Computed values

r2SCAN run on Ca2Zn2Ga3 (C2/m) finished: spectral width of the hyperbolic regime = 0.00 eV, average interband ε₂ between 800 and 2500 nm = 33
r2SCAN run on MgZrCoPt (F4̄3m) finished: formation enthalpy = -0.65 eV atom⁻¹
r2SCAN run on Na₃YBi₂S₆ (C2/m) finished: V_zz(Y) = 1.03 ×10²¹ V/m², (V_xx − V_yy)/V_zz at the Y site = 0.03, V_zz(Bi) = 0.35 ×10²¹ V/m², (V_xx − V_yy)/V_zz at the Bi site = 0.51, magnitude of the Bi quadrupole coupling constant = 3.62 MHz, maximum bismuth nuclear quadrupole resonance (NQR) frequency = 0.590 MHz
r2SCAN run on TlWSbO₆ (Ima2) finished: m_h* along b = 2.4 m₀, hole effective mass along [100] = 2.7 m₀, effective hole mass along the crystallographic c axis = 5.3 m₀
r2SCAN run on SrMg₃Pd₂ (P6/mmm) finished: unscreened Drude plasma energy = 5.54 eV, minimum Drude plasma frequency over polarization directions = 4.65 eV, lowest plasmon energy ħω_pl = 7.73 eV, plasmonic quality factor −ε_1/ε_2 at 633 nm = 1.9, percentage of solar radiation absorbed by an opaque slab = 27 %, daylight transmittance of a 10 nm film = 53 %
r2SCAN run on Ni₁₅Zn₄Sb (P4/mmm) finished: net magnetic moment μ = 0.00 μB/atom
r2SCAN run on Zr₃Ru₄Al (R3̄m) finished: V_zz(Al) = -0.11 ×10²¹ V/m², (V_xx − V_yy)/V_zz at the Al site = 0.00, magnitude of the Al quadrupole coupling constant = 0.374 MHz, maximum aluminum nuclear quadrupole resonance (NQR) frequency = 0.112 MHz
r2SCAN run on Sr₅Al₂Si₇ (C2/m) finished: second-order elastic constant C11 = 95.7 GPa, second-order elastic constant C12 = 23.7 GPa, second-order elastic constant C13 = 29.8 GPa, second-order elastic constant C22 = 90.9 GPa, second-order elastic constant C23 = 26.5 GPa, second-order elastic constant C33 = 97.9 GPa
r2SCAN run on K₂NaIrF₆ (I4/m) finished: formation enthalpy = -2.54 eV atom⁻¹
r²SCAN+U run on SrLaFe₂O₆ (R32) finished: formation enthalpy = -2.53 eV atom⁻¹
r2SCAN run on Cs4Mg2PbSn (Amm2) finished: calculated minimum direct band gap = 0.49 eV, calculated band gap including spin-orbit coupling = 0.44 eV
r²SCAN shifted to the HSE06 gap run on Li₅GaS₄ (P2₁/m) finished: long-wavelength refractive index = 2.09, ε_∞ = 4.36, index of refraction at 589 nm = 2.16, static electronic birefringence = 0.035, Δn(589 nm) = 0.041, Abbe's number = 23